{"formula": "orthorhombic AlCa3P3", "sg": "Cmce, orthorhombic", "xc": "r2SCAN meta-GGA", "nearest neighbours (Al–P) [Å]": 2.35, "nearest neighbours (Ca–P) [Å]": 2.87}
{"formula": "rhombohedral Pt2Rh7Y3", "sg": "R-3m, rhombohedral", "xc": "r2SCAN meta-GGA", "reflectance (450 nm) [%]": 59, "reflectance (550 nm) [%]": 63, "reflectance (633 nm) [%]": 66, "reflectance (650 nm) [%]": 66}